First-principles data

| Crystal | Space group | System | Functional | Calculated electronic band gap [eV] |
|---|---|---|---|---|
| rhombohedral MgZn$_3$S$_2$Te$_2$ | R3m | lattice parameters set to CdZn$_3$S$_2$Te$_2$ values | r2SCANh | 1.48 |
| orthorhombic LuPdAl | Pnma | uniaxial strain ∥ [001]: -3% | HISS | 0.00 |